First-principles data

- [TiO(C6H5O3)(OH)3]²⁻ dianion in the aqueous phase, distorted octahedral, singlet, ligand bound by 1 carbonyl O and 1 phenolic O; ligand, in any protonation state: maltolate: ωB97M-V/SMD//B3LYP-D4 with no outer waters WBO(Ti–O, ligand phenolic) 0.41, Ti–O (ligand carbonyl) Wiberg bond order 0.12, WBI for the terminal Ti–oxo bond 1.70, min. Ti–O(hydroxo) Wiberg bond order (WBO) 0.59, largest Ti–hydroxide Wiberg bond order 0.62